Calculated properties

Crystal & Symmetry & Method & Remark & net magnetization [μB/atom] \\
\hline
BaPt3Ga2 & P6/mmm & DFT-LDA & - & 0.00 \\
rhombohedral Ni(ClO4)2 & #148 & r2SCAN+U & the magnetic order is undecided & 0.18 \\